{"formula": "TaNbSn4", "sg": "I4/mcm", "case": "Pb substituting for Sn, 1 in 16", "xc": "MACE-MPA-0 (machine-learned potential)", "ΔE_sub [eV]": 0.56}
{"formula": "Nb3B2", "sg": "P4/mbm, #127", "case": "Sn_Nb center (6-fold site), 1/18 substitution", "xc": "r2SCAN+SOC", "remark": "doubtful: it includes the strain energy of another functional's geometry", "ΔE_sub [eV]": 4.21}
{"formula": "CaY2Se4", "sg": "P2/m", "case": "Sb substituting for Se (4-fold site), 1 in 16", "xc": "r2SCAN+D3(BJ)-ATM", "total spin moment ms of the cell [Bohr magnetons]": 1, "largest local spin magnetic moment μ_spin [Bohr magnetons]": 0.436}
{"formula": "ZrCoZn4", "sg": "Pmma, #51", "case": "neutral v_Zn center (next to 2 Co), 24-atom cell, μi = μi(pure element)", "xc": "LDA", "remark": "doubtful: it includes the strain energy of another functional's geometry", "ΔEf [eV]": 1.63}